reactant complex of the gas-phase abstraction Ir(EtCp)(cod) + H → Ir(cyclo[C(CH2CH2)CHCHCHCH])(cod) + H2, doublet; cod: 1,5-cyclooctadiene / ωB97M-V//ωB97X-D3(BJ) (remark: not checked against measurements) / relative enthalpy ΔH at 298 K (isolated reactants taken as zero): 0.7 kJ/mol
product adduct in the gas-phase ligand-exchange reaction of GaF$_3$ with Al(CH$_3$)$_2$Cl to give GaClF$_2$ and Al(CH$_3$)$_2$F, singlet / r²SCAN-D4//ωB97X-D3(BJ) (remark: not checked against measurements) / relative enthalpy ΔH at 298 K (isolated reactants taken as zero): -242.6 kJ/mol
initial complex formed by RhCl(PF3)2 and SiH2Cl2 en route to Rh(SiHCl2)(PF3)2 and HCl via gas-phase silylation, spin singlet / PW6B95-D3(BJ)//ωB97X-D3(BJ) (remark: not checked against measurements) / relative enthalpy ΔH at 298 K (isolated reactants taken as zero): -81.2 kJ/mol
intermediate of the gas-phase reaction Hf(N(CH3)2)3Cp + HOSiH2OSiH2OH → Hf(OSiH2OSiH2OH)(N(CH3)2)3 + CpH, singlet, whose only reacting bonds are the old H-O and the new Hf-O and the new H-C, off the path; path: proton relay through the neighboring OH; second reactant: a molecular model of a pair of neighbouring silanols; surface modeled: silica / PBE0-D3(BJ)//ωB97X-D3(BJ) (remark: not checked against measurements) / relative enthalpy ΔH at 298 K (isolated reactants taken as zero): -75.3 kJ/mol
the product complex of the gas-phase silylation Nb((CH3)3CN)(N(CH3)2)3 + Si2H6 → Nb((CH3)3CN)(N(CH3)2)2(SiH3) + SiH3N(CH3)2, singlet / r²SCAN-D4//ωB97X-D3(BJ) (remark: not checked against measurements) / relative enthalpy ΔH at 298 K (isolated reactants taken as zero): 6.8 kJ/mol
reactant complex of the gas-phase reaction CH3C(O)OH + Si(CH3)(OSiH3)3 → CH4 + Si(OSiH3)3(OC(O)(CH3)), singlet; second reactant: a molecular model of a methyl; surface modeled: a low-k organosilicate / ωB97M-V//ωB97X-D3(BJ) (remark: not checked against measurements) / relative enthalpy ΔH at 298 K (isolated reactants taken as zero): -32.7 kJ/mol
the reactant complex of the gas-phase ligand exchange WOCl4 + Al(C2H5)3 → WO(C2H5)Cl3 + Al(C2H5)2Cl, singlet / ωB97M-V//ωB97X-D3(BJ) (remark: not checked against measurements) / relative enthalpy ΔH at 298 K (isolated reactants taken as zero): -46.5 kJ/mol
entrance complex for the MoO$_2$Br + SiBrCl$_3$ abstraction channel of the gas-phase MoO$_2$Br$_2$ + SiCl$_3$ reaction, doublet / r²SCAN-D4//ωB97X-D3(BJ) (remark: not checked against measurements) / relative enthalpy ΔH at 298 K (isolated reactants taken as zero): -14.5 kJ/mol
product complex (PC) for the abstraction TiCl$_4$(g) + CH$_3$(g) → TiCl$_3$(g) + CH$_3$Cl(g), doublet / r²SCAN-D4//ωB97X-D3(BJ) (remark: not checked against measurements) / relative enthalpy ΔH at 298 K (isolated reactants taken as zero): 17.5 kJ/mol
an intermediate of the gas-phase reaction Hf(CH3O)(MeCp)2(CH3) + cyclo[OSiH2OSiH2] → Hf(OSiH2OSiH2OCH3)(MeCp)2(CH3), singlet, with both the old and the new bonds; second reactant: a molecular model of a siloxane ring of two Si; surface modeled: silica / PW6B95-D3(BJ)//ωB97X-D3(BJ) (remark: not checked against measurements) / relative enthalpy ΔH at 298 K (isolated reactants taken as zero): -104.0 kJ/mol
reactant complex of the gas-phase protolysis Ir(EtCp)(cod) + HCl → Ir(cod)Cl + EtCpH, singlet; EtCpH: 1-ethylcyclopentadiene, cod: 1,5-cyclooctadiene / ωB97M-V//ωB97X-D3(BJ) (remark: not checked against measurements) / relative enthalpy ΔH at 298 K (isolated reactants taken as zero): -31.1 kJ/mol
reactant complex of the gas-phase reaction RuCp2 + SiH(OSiH3)3 → RuHCp + Si(OSiH3)3(cyclo[CHCHCHCHCH]), singlet; second reactant: a molecular model of a hydride; surface modeled: silica / ωB97M-V//ωB97X-D3(BJ) (remark: not checked against measurements) / relative enthalpy ΔH at 298 K (isolated reactants taken as zero): 102.9 kJ/mol